Computed values

| Compound | Space group | Case | Method | Closest phosphorus–aluminum distance, charge state -1 [Å] | Δr(P) from the lattice site, q = -1 [Å] |
|---|---|---|---|---|---|
| MgAl2O4 spinel | Fd-3m | P on O's site | DD-RSH-CAM | 2.22 | 0.38 |